First-principles data

formula & space group & case & functional & remark & result \\
\hline
Ca2MgAl2Si3O12 (001) & P-1, #2 & O termination above O and O & DFT (r2SCAN) & - & filled surface states above valence top 0.55 eV; empty surface states below conduction bottom 0.40 eV; tensile surface stress averaged over directions 3.6 N/m \\
CuHg2AlSe4 & I-4, #82 & Hg vacancy (V_{Hg}), 2c site at fractional coordinates (0, 0.5, 0.25), growth optimized for forming this defect & r2SCAN+rVV10 with HSE06 band edges & - & formation energy with Fermi level at valence band top (charge +2) 2.27 eV; formation energy with Fermi level at valence band top (charge 0) 1.75 eV; formation energy with Fermi level at valence band top (charge -1) 1.77 eV; formation energy with Fermi level at valence band top (charge -2) 1.86 eV \\
MgB12C2 (010) & Imma, #74 & a half layer of Mg termination above BC & DFT (r2SCAN) & - & tensile surface stress averaged over directions -1.6 N/m \\
Mo2C & P-31m, #162 & interstitial Mo (Mo_{i}) diffusion, path: the easiest & r2SCAN on a learned potential's paths & - & migration barrier 0.81 eV \\
Al4GeO8 & C2/m, #12 & N on the O site (N_{O}), Wyckoff position 4i (0.44, 0, 0.08) & r2SCAN with HSE06 band edges & further charges may be stable & zero phonon line (electron capture at charge 0) 3.04 eV; relaxation energy (electron capture at charge 0) 1.36 eV; mean phonon energy (electron capture at charge 0) 76 meV; lower bound on the Huang Rhys factor (electron capture at charge 0) 17.9; classical barrier to nonradiative capture (electron capture at charge 0) 0.52 eV; emission peak if radiative (electron capture at charge 0) 1.68 eV \\
ScSb1−xAsx (x = 0.5) & Fm-3m, #225 & chemically disordered alloy & r2SCAN+rVV10 & - & mixing energy 33.5 meV/atom; interaction parameter 0.268 eV per shared site; density 5.24 g/cm³; volume above Vegard's law 0.2 % \\
BeCdSn2As4 & I-4, #82 & Al on the Sn site (Al_{Sn}), 2d site at (0, 0.5, 0.75) & hybrid DFT (HSE06) & - & transition level above valence band (0/-1) 0.02 eV; transition level below conduction band (0/-1) 0.81 eV \\
Cs4TlSbCl12 (101) & I4_1/amd, #141 & Cl (out of TlCl4) termination above a half layer of Cl, SbCl2 (out of SbCl3) and Cl, from the bulk band edges & r2SCAN+rVV10 & - & ionization potential 7.04 eV \\
wurtzite GaN & P6_3mc, #186 & H–Be defect pair (H_{i}–Be_{Ga}) & hybrid DFT (HSE06) & shallow levels aren't counted & only stable charge 0 e \\
Nb3SeI3Br3Cl & P3m1, #156 & - & r2SCAN+rVV10 & - & exfoliation energy 16.1 meV/Å²; exfoliation energy 68 meV/atom; layer step in vacuum level 0.31 eV \\
BaSi7N10 & Pc, #7 & N vacancy (V_{N}), 2a (0.22, 0.16, 0.34), allowed μi giving the lowest defect ΔHf & r2SCAN with HSE06 band edges & further charges may be stable & formation energy with Fermi level in mid gap 2.13 eV \\
CuBSeS & Cc, #9 & Se-on-B antisite defect (Se_{B}), Δμ at the growth limit of lowest defect ΔHf & r2SCAN with HSE06 band edges & - & formation energy with Fermi level in mid gap 3.24 eV \\
rutile GeO2 & P4_2/mnm, #136 & N on the O site (N_{O}) & PBE0 & the host may rearrange around N_O(+4) & transition level above valence band (+4/0) 0.78 eV \\
LaFe4P12 & Im-3 & (110) surface, ending in 2 P over Fe2P2 & DFT (r2SCAN) & - & work function 4.90 eV \\
α-Al2O3 & R-3c, #167 & Cl–Cl defect pair (Cl_{O}–Cl_{O}) & hybrid DFT (HSE06) & - & net spin moment (charge +2) 0 μB; net spin moment (charge 0) 0 μB \\
eta-Ti4Ni2O & - & V as a dilute alloying solute & DFT (r2SCAN) & it replaces Ti & heat of solution at saturation -0.16 eV; change of volume -3.4 Å³ per solute atom; solute moment 0.5 μB \\
Ag2NiCr2S6 (100) & C2/m, #12 & S termination above 2 S & DFT (r2SCAN) & - & moment within spheres of topmost atoms (Cr) 2.48 μB \\
Mn3Pt (101) & I4/mmm, #139 & a half layer of Mn termination above Mn and Pt & DFT (r2SCAN) & - & surface energy 1.75 J/m² \\
InAl11O17 (0001) & P6_3/mmc, #194 & a half layer of InO termination above Al, from the bulk band edges & DFT (r2SCAN) & - & electron affinity 1.80 eV \\
LiTlNd2Mo4O16 & C2/c, #15 & N on the O site (N_{O}), 8f (0.15, 0.17, 0.04), growth conditions giving the lowest defect formation energy & r2SCAN with HSE06 band edges & - & formation energy with Fermi level in mid gap 2.28 eV \\
pyrite-type PtSb2 & Pa-3 & (110) surface, ending in PtSb over Sb & DFT (r2SCAN) & - & work function 4.74 eV \\
CoNiMnSn & Fm-3m & random alloy & DFT (r2SCAN) & - & mean nearest neighbour distances (Co–Mn) 2.59 Å; mean nearest neighbour distances (Co–Sn) 2.60 Å; mean nearest neighbour distances (Ni–Mn) 2.61 Å; mean nearest neighbour distances (Ni–Sn) 2.60 Å \\
La2YRhO6 & P2_1/c, #14 & Y vacancy (V_{Y}) & r2SCAN with HSE06 band edges & further charges may be stable & zero phonon line (electron capture at charge -2) 2.63 eV; relaxation energy (electron capture at charge -2) 0.61 eV; mean phonon energy (electron capture at charge -2) 68 meV; lower bound on the Huang Rhys factor (electron capture at charge -2) 9.0; classical barrier to nonradiative capture (electron capture at charge -2) 1.67 eV; emission peak if radiative (electron capture at charge -2) 2.02 eV \\
ErPS (001) & Pnma, #62 & 2 S termination above Er & DFT (r2SCAN) & 4f levels left out & empty surface states below conduction bottom 0.10 eV; tensile surface stress averaged over directions 3.2 N/m \\